H/Si(110) (initially one H atop each surface Si) with 4.8 × 10¹⁴ cm⁻² of added HF, recoil ejection of SiF3 from the surface, SiF3 recoiling as a unit along the outward normal, bound to the surface by 1 Si–Si bond, its Si initially 1.43 Å below the uppermost atom, 1.25 nm² supercell at 0 K
functional: r²SCAN
remark: Bader's method divides the host's own bonds unreliably
Bader effective charge of the struck silicon atom before momentum transfer: 2.15 e
mean partial charge from Bader analysis on the silicon attached to it before momentum transfer: 0.75 e